| formula | space group | experiment | theory | remark | result |
|---|---|---|---|---|---|
| double perovskite Ba2ScNbO6 | Fm-3m, #225 | - | r2SCANh | - | calculated lowest direct bandgap 4.07 eV; calculated density 6.08 g/cm^3 |
| CsLi2BP2 | I4/mmm | - | HSE06 | - | calculated lowest direct bandgap 2.59 eV |
| orthorhombic Ba2CuPdO4 | Imma, #74 | - | r2SCAN | - | calculated lowest direct bandgap 0.35 eV |
| monoclinic Pb3WO6 | P21/m, #11 | - | PBE | - | calculated lowest direct bandgap 2.72 eV |
| Mn2SnO6 | P42/mnm | - | r2SCAN+rVV10 | - | calculated lowest direct bandgap 1.20 eV |
| trigonal silver bismuth ditelluride | P3m1, #156 | AgBiTe2 (rocksalt (B1), Fm-3m): band gap = 0.3 eV | PBEsol | - | calculated lowest direct bandgap 0.49 eV |
| triclinic HAsOBr2 | P-1, #2 | - | HSE06 | - | calculated lowest direct bandgap 4.62 eV |
| Nd2NiO4 | Cmce | - | r2SCAN+U | 4f levels left out | calculated lowest direct bandgap 3.37 eV |
| monoclinic MnB2O4 | C2/c, #15 | - | r2SCAN+U+rVV10 | - | calculated lowest direct bandgap 4.72 eV |
| monoclinic Ba2LaNbO6 | C2/m, #12 | - | HSE06 | - | calculated lowest direct bandgap 4.72 eV; calculated density 6.23 g/cm^3; energy relative to competing phases 3 meV/atom |
| tetragonal Na2YO(PO4) | P4/nmm, #129 | - | HSE06 | - | calculated lowest direct bandgap 5.61 eV |
| tetragonal tripotassium orthovanadate | I-42m, #121 | - | HSE06 | - | calculated lowest direct bandgap 5.55 eV |